First-principles data

ScF3(100) surface at its five-coordinated site, ligand transfer F* + TiCl4 → Cl* + TiFCl3, which hands Cl to a top Sc atom (originally bonded to 5 F), 1.62 nm² cell / RPBE//r²SCAN+rVV10 (remark: r2SCAN+rVV10 missed its lab check on barriers; a higher saddle may lie on the way; a lower path may exist; a more strongly bound state lies off this path) / E_a,overall (largest rise from any state to a later one, incl. desorption): 0.57 eV
α-Al2O3(0001) (hydroxylated, 15.3 μ-OH nm⁻²), etch step *Al + *OH + HF(g) + HF(g) → *Al-F + HF(g) + H2O(g) (HF turning OH into H2O, with a second HF as the proton's relay), 1.37 nm² cell / HSE06-D3(BJ)//r²SCAN+rVV10 (remark: not checked against measurements; a barrierless path may exist; a better way to the gas may need less; a higher saddle may lie on the way; a lower path may exist; a surface atom is also pulled from its site; the saddle covers only a later part of the step) / E_a,overall (largest rise from any state to a later one, incl. desorption): 3.31 eV
Ge(111), with one H on each top Ge atom, etch step (*Ge)SiCl3 + Cl(g) → *Ge• + SiCl4(g) (Cl• breaking the last Si-Ge back bond, from the Si side), 1.25 nm² cell / HSE06-D3(BJ)//r²SCAN+rVV10 (remark: this method missed its lab check on barriers; its electronic state is in doubt; no saddle was found; semilocal DFT tends to lower or remove radicals' barriers) / E_a,overall (largest rise from any state to a later one, incl. desorption): 0.43 eV
inward migration of nitrogen at the Ni/Si-terminated (010) surface of NiSi, axes b < a < c, the most weakly bound atom of an adsorbed layer of 5.2 N atoms/nm² (3 per cell), with the others left on the surface, from its most stable site on the surface to that up to 2.15 Å deep / RPBE on rescaled rev-vdW-DF2 geometries (remark: not checked against measurements) / overall energy barrier without zero-point correction: 2.38 eV
RuO2(110) at zero adsorbate coverage, etch step *Ru + *OH + HF(g) → *Ru-F + H2O(g) (HF turning OH into H2O; once the site has reacted with 1 HF), 1.18 nm² cell / rev-vdW-DF2//r²SCAN+rVV10 (remark: not checked against measurements; a better way to the gas may need less; its electronic state is in doubt; no saddle was found; r2SCAN+rVV10's magnetism here may be an artefact; the barrier from the intact adsorbed state is unknown) / E_a,overall (largest rise from any state to a later one, incl. desorption): 2.21 eV
amorphous HfO2 with 6.7 OH per nm², reaction O-H* + HfCp(NMe2)3 → O-Hf(C5H5)(NMe2)2* + HNMe2 (first ligand exchange), 1.19 nm² cell / HSE06-D3(BJ)//r²SCAN+rVV10 (remark: r2SCAN+rVV10 missed its lab check on barriers; no saddle was found; one patch of a glass that a learned potential made; the barrier from the intact adsorbed state is unknown) / overall ΔE‡ including the desorption step (greatest rise from any state to any that follows it): 0.46 eV
hydrogen out-diffusion at the Si-terminated C49-TiSi2(021) surface, axes a < c < b, the most weakly bound atom of an adsorbed layer of 9.8 H atoms/nm² (8 per cell), with the others left on the surface, from its most stable site 2.37 to 4.73 Å deep to that up to 2.37 Å deep / rev-vdW-DF2 (remark: not checked against measurements; the real surface would probably be partly covered by its own adatoms; metastable, as a structure with another adatom moved lies lower; a lower minimum on the inner side makes the barrier from there higher; the saddle leads to a state with another adatom moved) / overall energy barrier without zero-point correction: 0.05 eV / ΔZPE‡: -0.05 eV / ν_0(300 °C): 1.1e+13 s⁻¹
B migration toward the interior of ruthenium at its stepped (10-15) surface, 1.0 B atoms/nm², from its most stable site on the surface to that up to 2.15 Å deep / r²SCAN+rVV10 on rescaled rev-vdW-DF2 geometries (remark: not checked against measurements; the highest saddle may be that of a move along the surface; the saddle leads to a state with a displaced host atom) / overall energy barrier without zero-point correction: 1.81 eV